Cu2ZnTiS4 (space group I-4) by DFT (r2SCAN) -> volume 19 Å³/atom
Bi2Rh2Sr (space group P21/m) by DFT (r2SCAN) -> density 9.77 g/cm³, energy above competing phases 11 meV/atom, cohesive energy 3.92 eV/atom, states at Fermi level 0.58 per eV per atom